Computed values

- orthorhombic ordered Hf0.75Ti0.25O2 [Pmmm, #47], P = 1.5 GPa: DFT-r2SCAN a 3.526 Å, b lattice parameter 4.972 Å, lattice constant c 7.012 Å, mass per unit volume 9.610 g cm⁻³, mean distance to the closest neighbouring atom 2.128 Å, shortest Ti nearest-neighbour distance 2.101 Å
- C7H8O2Te [P-1], at 4 GPa: r²SCAN+D3(BJ) a 7.283 Å, b lattice parameter 7.629 Å, lattice constant c 7.595 Å, mass per unit volume 2.645 g cm⁻³, mean distance to the closest neighbouring atom 1.199 Å, shortest O nearest-neighbour distance 1.238 Å
- tetragonal FeRuSc4 [I422, #97], P = 4 GPa: DFT-r2SCAN a 6.203 Å, lattice constant c 5.742 Å, mass per unit volume 5.062 g cm⁻³, mean distance to the closest neighbouring atom 2.696 Å, average distance from the Fe site to its 10 nearest neighbors 2.731 Å
- Cu2ZnGeTe4 [I-4], +0.5% uniaxial strain along [001]: DFT-r2SCAN a 6.012 Å, lattice constant c 12.05 Å, mass per unit volume 5.913 g cm⁻³, mean distance to the closest neighbouring atom 2.581 Å, shortest Te nearest-neighbour distance 2.556 Å, maximum first-shell Te–neighbour separation r_max 2.647 Å; vs measured: unstrained Cu2ZnGeTe4 (stannite, I-42m): density = 6.067 g/cm³ (300 K, X-ray)